Calculations on Sn6Ge14As [P1, triclinic] (long dopant–dopant distance) with r²SCAN (remark: doubtful) yield a pair interaction energy E_int (negative values indicate attraction) of 0.301 eV.

With BEEF-vdW, we obtain for Sc2PdPt8Bi [I4/mmm, tetragonal] (long dopant–dopant distance) (remark: doubtful: it includes the strain energy of another functional's geometry) a pair interaction energy E_int (negative values indicate attraction) of -0.022 eV.

Calculations on HfTi7Zn4N4 [Aem2, orthorhombic] (long dopant–dopant distance) with PET-MAD-S 1.6 (machine-learned potential) yield a pair interaction energy E_int (negative values indicate attraction) of 0.006 eV.

Calculations on La6Pd9Au3Si2Sb10 [P1, triclinic] (middle dopant pair) with optB88-vdW (remark: doubtful: it includes the strain energy of another functional's geometry) yield a pair interaction energy E_int (negative values indicate attraction) of -0.186 eV.

Calculations on TaMo7Ga4C4 [P-6m2] (middle pair) with r2SCAN+SOC (remark: doubtful: it includes the strain energy of another functional's geometry) yield a pair interaction energy E_int (negative values indicate attraction) of -0.071 eV.

Calculations on TiCo7Al8 [I4/mmm, tetragonal] (close dopant pair) with SevenNet-0 (machine-learned potential) yield a pair interaction energy E_int (negative values indicate attraction) of -0.129 eV.

With HISS, we obtain for PdW15 [R-3m] (close pair) (remark: doubtful: it includes the strain energy of another functional's geometry) a pair interaction energy E_int (negative values indicate attraction) of -0.549 eV.

With r²SCAN, we obtain for Au2Ag2GaSn7 [Cm, monoclinic] (close dopant pair) (remark: doubtful) a pair interaction energy E_int (negative values indicate attraction) of -0.085 eV.

Calculations on Mg3Ti5BiO15 [P1] (far pair) with r2SCAN+D3(BJ) (remark: doubtful: it includes the strain energy of another functional's geometry) yield a pair interaction energy E_int (negative values indicate attraction) of -0.726 eV.

Calculations on AuSi7C8 [Cm, monoclinic] (close dopant pair) with r²SCAN yield a pair interaction energy E_int (negative values indicate attraction) of -1.073 eV.

Calculations on Cr7Co [P4/mmm, tetragonal] (middle dopant pair) with MACE-MPA-0 (machine-learned potential) yield a pair interaction energy E_int (negative values indicate attraction) of -0.235 eV.

Calculations on MoGe5N8 [Pmna, orthorhombic] (long dopant–dopant distance) with TPSS (remark: doubtful: it includes the strain energy of another functional's geometry) yield a pair interaction energy E_int (negative values indicate attraction) of -0.395 eV.

Calculations on Cd3Hg2ZnSbSe5 [Cm, monoclinic] (long dopant–dopant distance) with optPBE-vdW (remark: doubtful: it includes the strain energy of another functional's geometry) yield a pair interaction energy E_int (negative values indicate attraction) of 0.016 eV.

With r²SCAN, we obtain for CoPt3Ni2Al5Cd [P1, triclinic] (long dopant–dopant distance) (remark: not the ground state; doubtful: the cell, or its vacuum, may be too small for this result) a pair interaction energy E_int (negative values indicate attraction) of 0.050 eV.

Calculations on Cu10Sn5Te13I2 [P1] (close pair) with LDA (remark: doubtful: it includes the strain energy of another functional's geometry) yield a pair interaction energy E_int (negative values indicate attraction) of 0.258 eV.

Calculations on WAu9Sn2 [P1] (middle pair) with HISS (remark: doubtful: it includes the strain energy of another functional's geometry) yield a pair interaction energy E_int (negative values indicate attraction) of -0.262 eV.

With GGA-PBEsol, we obtain for Ca2Au4SO7 [P1] (middle pair) a pair interaction energy E_int (negative values indicate attraction) of -0.069 eV.

With r²SCAN, we obtain for SrMo15 [R-3m, rhombohedral] (long dopant–dopant distance) (remark: doubtful) a pair interaction energy E_int (negative values indicate attraction) of 0.198 eV.

Calculations on Ca3Zr3Te3S2O16 [P1, triclinic] (long dopant–dopant distance) with GGA-PBEsol yield a pair interaction energy E_int (negative values indicate attraction) of -0.088 eV.

With r²SCAN, we obtain for Ga13Pb2Al10N25 [P1, triclinic] (close dopant pair) a pair interaction energy E_int (negative values indicate attraction) of -0.326 eV.

With PET-OMat-S (machine-learned potential), we obtain for Cd25Fe2S27 [I4mm] (middle pair) a pair interaction energy E_int (negative values indicate attraction) of -0.130 eV.

With HSE12s, we obtain for Zr6Ni2Si5Ge [P1] (middle pair) (remark: doubtful: it includes the strain energy of another functional's geometry) a pair interaction energy E_int (negative values indicate attraction) of 0.084 eV.

Calculations on CdIn7P4As3Sb [P1, triclinic] (long dopant–dopant distance) with GGA-PBEsol (remark: doubtful: the cells may differ in a second way, such as a distortion that only some of them made, so their differences needn't come from the stated change) yield a pair interaction energy E_int (negative values indicate attraction) of 0.303 eV.

Calculations on Cu6As2PS7 [Cc, monoclinic] (middle dopant pair) with WC (remark: doubtful: it includes the strain energy of another functional's geometry) yield a pair interaction energy E_int (negative values indicate attraction) of 0.030 eV.

With TM, we obtain for Ca5LaAg4Ga2 [Cmmm, orthorhombic] (close dopant pair) (remark: doubtful: it includes the strain energy of another functional's geometry) a pair interaction energy E_int (negative values indicate attraction) of -0.001 eV.

Calculations on Ge7SbSSe6Te [P1, triclinic] (middle dopant pair) with r2SCAN+rVV10 (remark: doubtful: the reference from which the result counts may be unsound) yield a pair interaction energy E_int (negative values indicate attraction) of -0.177 eV.

With LDA, we obtain for Al16P10SiAs5 [P1, triclinic] (close dopant pair) (remark: doubtful: it includes the strain energy of another functional's geometry) a pair interaction energy E_int (negative values indicate attraction) of -0.405 eV.

With GGA-PBEsol, we obtain for Co3Ni2ZnSi9 [C2] (middle pair) (remark: doubtful: the cell, or its vacuum, may be too small for this result) a pair interaction energy E_int (negative values indicate attraction) of 0.187 eV.

Calculations on Fe4RuSi7 [I4/mmm, tetragonal] (middle dopant pair) with SCAN (remark: doubtful: it includes the strain energy of another functional's geometry) yield a pair interaction energy E_int (negative values indicate attraction) of 1.308 eV.

Calculations on Mg25Sn2Te27 [Imm2, orthorhombic] (middle dopant pair) with MS0 (remark: doubtful: it includes the strain energy of another functional's geometry) yield a pair interaction energy E_int (negative values indicate attraction) of -0.051 eV.

With GAM, we obtain for Ga3Al10Zn2P6As9 [P1] (close pair) (remark: doubtful: it includes the strain energy of another functional's geometry) a pair interaction energy E_int (negative values indicate attraction) of 0.024 eV.

With LDA, we obtain for Ag4Cu4PO5 [P2/c] (middle pair) (remark: doubtful: it includes the strain energy of another functional's geometry) a pair interaction energy E_int (negative values indicate attraction) of 0.912 eV.